* the reaction HCl* → Cl* + H* on Ni/Si-terminated NiSi(111): optB88-vdW//rev-vdW-DF2 (remark: the same calculation in rev-vdW-DF2 missed its lab check) activation barrier from the adsorbed reactant 0.10 eV, energy of the transition state relative to the gas-phase reactant -0.21 eV
* monoclinic ZrO2 [P21/c], Sc on Zr's site next to interstitial H, charge 0, C1 symmetry, local vibrational mode: the highest of 3, mainly a stretch of O-H: HSE06 at r2SCAN's lattice (remark: rough, as the stretch pulls hard on its neighbours) harmonic wavenumber 3475 cm-1